We ran LAK on r2SCAN geometries on an O atom (bonded to 2 Ga and 1 Zn; 3.27 Å from the defect) at an O vacancy holding two H (charge 0; as two H on metals; the missing O was bonded to 2 Ga and 1 Zn; nearest metals Ga at 1.8 Å, Zn at 1.9 Å, Ga at 2.2 Å, Zn at 3.2 Å and Ga at 3.2 Å) in amorphous gallium zinc oxide with an atomic Ga:Zn ratio of 1:1 (remark: such values missed their lab check; a learned potential made the glass) and found that its quadrupole coupling C_Q of ¹⁷O is 4.54 MHz.
We ran r²SCAN on hydrogen interstitial defect in amorphous In-Ga-Zn oxide of metal composition In:Ga:Zn = 10:1:1 (remark: a learned potential made the glass; not checked against measurements; the RPA puts such levels lower in energy; some of its traps are shallow in r2SCAN, and may ionise in a larger cell) and found that its standard deviation over sites of the transition level (+1/-1) is 0.23 eV and its standard deviation over sites of the transition level (+1/-1, after any downhill hop at each charge) is 0.22 eV.
When the reaction aniline → NHPh* + H* (by N-H scission) on F-terminated amorphous Al2O3 (7.2 F nm⁻²) (A = 1.11 nm² per cell) is calculated with ωB97M-V//r2SCAN+rVV10 (remark: r2SCAN+rVV10 missed its lab check on barriers; includes a rearrangement of the surface; one patch of a glass that a learned potential made; the slab has a lower form), the activation barrier (from the adsorbed state) is 1.92 eV.
We ran RPBE + transition-state theory with r2SCAN vibrations on YSi (Cmcm) (stoichiometric crystal) (remark: the same calculation in r2SCAN missed its lab check on diffusion in compounds; a lower path may exist) and found that its Arrhenius activation energy at 300 °C of the net-transport (not tracer) diffusivity of Si (along b) is 4.14 eV, its log10 of the net-transport (not tracer) diffusivity of Si in cm²/s at 100 °C (along b) is -55.2, its log10 of the net-transport (not tracer) diffusivity of Si in cm²/s at 300 °C (along b) is -35.7 and its log10 of the net-transport (not tracer) diffusivity of Si in cm²/s at 400 °C (along b) is -30.3.
We ran r2SCAN+rVV10 on single Pb atom on free-standing monolayer 1H-MoS2 with a V_MoS6 vacancy complex (one Mo and its six S neighbours missing) (landing site, 74 atoms in the sheet supercell) and found that its highest filled level relative to the vacuum (on the atom's side) is -5.90 eV and its lowest empty level relative to the vacuum (on the atom's side) is -5.33 eV.
We ran rev-vdW-DF2 on COOH adsorbed on Si-terminated IrSi(011) (axes b < a < c) (remark: this method missed its lab check) and found that its formation energy (against H2O(g), CH4(g) and H2(g)) is 0.76 eV.
We ran r²SCAN on Cl substituting for Si at the coincidence interface of Si-terminated NiSi2(111) with Ti-terminated TiN(111) (areal solute density 1/0.88 nm⁻², commensurate 7:12 surface cells, θ = 10.9°, ε(TiN) = -2.8%, -2.8%) (remark: this method missed its lab check; an idealized interface, with no sites tried inside the TiN; the conductor would break within itself first) and found that its Rice-Wang change in the work of separation per solute atom (negative if embrittling) (solute on the TiN fracture surface) is -4.03 eV and its change in the work of separation per area (solute on the TiN fracture surface) is -0.73 J/m².
When the gas-phase reaction HMe-amd → CH3NCCH2 + CH3NH2 (HMe-amd: N,N'-dimethylacetamidine) is calculated with rev-vdW-DF2//PBE0-D3(BJ) (remark: the same calculation in ωB97M-V missed its lab check on main-group barriers), the activation enthalpy at 298 K (one step) is 284.3 kJ/mol.
We ran optB88-vdW//rev-vdW-DF2 on the reaction cyclo[CH2CH2CH2CH2CH]* → cyclo[CH2CH2CH2CHCH]* + H* on Si-terminated ZrSi2(021) (axes c < a < b) (remark: not checked against measurements) and found that its reaction energy (each species adsorbed separately) is 0.13 eV.
We ran CCSD(T)//ωB97X-D3(BJ) on gaseous HNCO (name: isocyanic acid) (remark: not checked against measurements; the ion is at best metastable) and found that its anion vertical detachment energy is 0.73 eV.
When the reaction SiH3(g) + H* → SiH4(g) (abstraction by a radical) at a surface C atom on H-covered 4H-SiC(000-1) (0.98 nm² cell) is calculated with r2SCAN+rVV10 (remark: charges from the smooth valence density), the Bader charge of the reacting C atom at the transition state is -2.19 e, the Bader charge of the reacting H atom at the transition state is -0.41 e and the Bader charge of the reacting Si atom at the transition state is 2.38 e.
We ran RPBE//rev-vdW-DF2 on the reaction COH* → CO* + H* on Ru/Si-terminated CsCl-type RuSi(110) (remark: not checked against measurements) and found that its reaction energy (each species adsorbed separately) is -1.50 eV.
When an In atom (bonded to 6 O; 3.95 Å from the defect) at interstitial H (charge -1; as H on metal; nearest metals Zn at 1.7 Å, Zn at 1.8 Å, Zn at 2.7 Å, Zn at 3.1 Å and Zn at 3.2 Å) in amorphous multicomponent oxide with In, Ga and Zn cations in a mole ratio of 5:1:6 is calculated with LAK on r2SCAN geometries (remark: such values missed their lab check, which had only other elements; a learned potential made the glass; usually not the lowest form at this charge), the quadrupole coupling C_Q of ¹¹⁵In is 295 MHz.
We ran r²SCAN on an O atom (bonded to 1 In, 2 Ga and 1 Zn at 1.86 to 2.56 Å) in a-InGaZnO4 (cooling rate 3 K/ps) (defect-free, melt-quenched sample 3) (remark: such values missed their lab check; a learned potential made the glass) and found that its quadrupole coupling C_Q of ¹⁷O is -3.21 MHz and its field-gradient asymmetry η is 0.86.
We ran RPBE//rev-vdW-DF2 on the reaction Ti(N(CH3)2)2Cl* + AlH3Cl* → TiH(N(CH3)2)2Cl* + AlH2Cl* on Al-terminated Al3Ti(110) and found that its activation barrier from the separately adsorbed reactants is 0.49 eV.
We ran r2SCAN ΔSCF on HSE06 geometries on an O atom (bonded to 2 Si at 1.63 Å with an angle of 127°; 2.7 Å from the defect's centre; 2.9 Å into the amorphous SiO2 from the interface) at a Si dangling bond (backed by three Si, a model of the Pb1 centre) with added OH (charge 0; 0.5 Å into the amorphous SiO2 from the interface) in a stack of SiO2/Si(001) stack (remark: atoms' shifts narrowly missed their lab check; one small model of the interface) and found that its core-level O 1s binding-energy shift (relative to the same atom without the defect) is 0.29 eV.
When gaseous P(SiH3)2 (name: bis(silyl)phosphorus) is calculated with ωB97M-V//ωB97X-D3(BJ) (remark: not checked against measurements), the vertical ionization energy is 9.03 eV, the adiabatic ionization energy (the cation is rearranged) is 7.33 eV, the vertical electron affinity is 2.08 eV, the adiabatic electron affinity is 2.34 eV and the anion vertical detachment energy is 2.57 eV.
We ran r2SCAN+rVV10 on a 6-layer stack of MoSe2 in AbA BcB AbA BcB AbA BcB stacking (sites lettered from the bottom, anions in capitals) (remark: not checked against measurements) and found that its share of the conduction band minimum on layer 5 from the bottom is 20 % and its share of the conduction band minimum on layer 6 from the bottom is 5 %.
We ran r2SCAN-D4//PBE0-D3(BJ) on the gas-phase reaction Zr(OMe)3(OEt) → Zr(OH)(OMe)3 + C2H4 (remark: not checked against measurements) and found that its reaction enthalpy at 298 K is 69.6 kJ/mol.
When MeNH2 adsorbed on bare Co(0001) (coverage 1.19 × 10¹⁴ cm⁻², molecular state) is calculated with r2SCAN+rVV10, the net Bader charge on the adsorbate is 0.08 e, the work function change on adsorption is -1.18 eV and the magnitude of the adsorbate's Hirshfeld spin moment is 0.04 μB.
We ran HSE06-D3(BJ)//r2SCAN+rVV10 on the reaction Ru(cymene)(chd·H)* + H2 → Ru(chd·H)(H2)* + cymene (with further changes of bonds) on methylated amorphous SiO2 (a model of SiOCH), with 2.8 Si-CH3 and 1.4 OH per nm², carrying the product of O-H* + Ru(cymene)(chd) → O-Ru(cymene)(chd·H)* (A = 1.45 nm² per cell) (remark: not checked against measurements; a lower path may exist; one patch of a glass that a learned potential made; the slab may have a lower form) and found that its activation barrier (from the adsorbed state) is 1.35 eV and its transition-state energy (relative to the separated reactants) is 1.26 eV.
We ran r2SCAN+rVV10 on a single H atom on pristine freestanding graphene (at the saddle point for passage through the sheet) (remark: the spin state depends on the k-mesh) and found that its net spin moment is 0.00 μB.
When an O atom (bonded to 3 In; 3.20 Å from the defect) at interstitial H (charge +1; as a hydroxyl; nearest metals In at 2.7 Å, In at 2.7 Å, In at 2.8 Å, In at 3.2 Å and Ga at 3.4 Å) in amorphous multicomponent oxide with In, Ga and Zn cations in a mole ratio of 2:1:1 is calculated with HSE06 on r2SCAN geometries (remark: such values missed their lab check; a learned potential made the glass), the quadrupole coupling C_Q of ¹⁷O is 4.03 MHz.
When HCN(ads) on the mixed Mo–Si termination of tetragonal MoSi2(110) is calculated with detailed balance with unit sticking on rev-vdW-DF2 (remark: this method missed its lab check on binding energies), the log10 of the desorption rate constant in s⁻¹ (200 °C) is -5.6, the log10 of the desorption rate constant in s⁻¹ (300 °C) is -1.6 and the log10 of the desorption rate constant in s⁻¹ (400 °C) is 1.2.
When an N atom (bonded to 2 C and Hf, and to Zr of the surface; one of 2 alike) of intact adsorbed HfCp(NMe2)3 on clean m-ZrO2(-111) (adsorbate coverage of 0.75 per nm²) is calculated with HSE06 ΔSCF on r2SCAN+rVV10 geometries (remark: not checked against measurements), the core-level N 1s binding-energy shift (relative to N bonded to 2 C and Hf in gaseous HfCp(NMe2)3) is -0.07 eV.
We ran GGA-PBEsol on perovskite GdAlO3 (stress-free, space group Pnma, pseudocubic axes a ≤ b ≤ c) (remark: the same calculation in r2SCAN+rVV10 missed its lab check) and found that its soft-mode frequency along a is 208 cm-1, its soft-mode frequency along b is 211 cm-1, its soft-mode frequency along c is 211 cm-1, its soft-mode share of the ionic permittivity along a is 0.63, its soft-mode share of the ionic permittivity along b is 0.32 and its soft-mode share of the ionic permittivity along c is 0.32.
When Pca2_1 HfO2:(Al,Ti) with 6.25% Al and 3.12% Ti on the cation sublattice and 1.56% charge-compensating V_O on the O sublattice (stress-free cell, one SQS of composition Hf29Al2TiO63, uniform +P to -P reversal, polar ↔ spacer layers) is calculated with GGA-PBEsol (remark: the same calculation in r2SCAN+rVV10 missed its lab check; real films switch at far lower fields), the intrinsic coercive field from the path's steepest slope (forward) is 13.4 MV/cm and the intrinsic coercive field from the path's steepest slope (backward) is 10.4 MV/cm.
When dissociative electron attachment to gas-phase SiCl(SH) forming SH⁻ and SiCl is calculated with B2GP-PLYP-D3(BJ)//ωB97X-D3(BJ) (remark: not checked against measurements), the thermochemical threshold energy at 0 K is 1.42 eV.
We ran r2SCAN+rVV10//rev-vdW-DF2 on the reaction CH3C* → CH3* + C* on Al-terminated Al3Ta(110) (remark: not checked against measurements) and found that its reaction energy (each species adsorbed separately) is 0.91 eV.
When a Sn(Hf) center in monoclinic HfO2 (charge -1, spin 1/2, about C1 symmetry, nucleus: O with 3 Hf at 2.11 to 2.18 Å, 2.51 Å from the atom with the most spin) is calculated with r2SCAN on HSE06 geometries (remark: this charge is never the stable one; in a test radical the isotropic part was over 25% off the all-electron value), the isotropic ¹⁷O hyperfine coupling a is -37.3 MHz and the axial ¹⁷O hyperfine coupling b (A∥ = a + 2b) is -6.27 MHz.
When a N(O) center in monoclinic Ga2O3 (3-coordinate O site, mean O–Ga bond length 1.91 Å, spin-only moments 1 μB (charge +2) and 0 μB (charge +1), charge +1 in a higher-lying local minimum) is calculated with HISS (remark: this method missed its lab check), the transition level above valence band (+2/+1) is 2.86 eV and the transition level below conduction band (+2/+1) is 2.53 eV.
We ran B2GP-PLYP-D3(BJ)//ωB97X-D3(BJ) on gaseous Mo(NtBu)Me2⁻ (doublet, anion of: (tert-butylimido)dimethylmolybdenum) (remark: a ground state's spin is unsure) and found that its electronic energy of the quartet relative to the doublet is 0.21 eV.